First-principles data

- TiZrB2 (P21/c): r²SCAN density 5.479 g/cm³, mean distance to the nearest neighbour 2.124 Å, lattice constant a 6.326 Å, lattice constant b 4.820 Å, lattice constant c 6.390 Å, β of the conventional cell 90.15 °
- GeIn2S4 (C2/m): r2SCAN0 computed band gap 1.9 eV
- Zr2Sn2O (P4/mmm): LDA computed band gap 0.0 eV
- Pd3IrY2 (R-3m), at a pressure of 4 GPa: r²SCAN change in volume -2.489 %
- CdNaF3 (R3c): HSE06 computed band gap 5.5 eV
- Cu3NiO6 (Cmmm): PBEsol computed band gap 0.0 eV
- Ge4Si5C3 (P3m1), biaxially strained by +1.6% in the (0001) plane: PBEsol volume 16 Å³/atom
- KNaTl2Cl8 (I-4), -2% uniaxial strain along [100]: TASK computed smallest direct gap 3.126 eV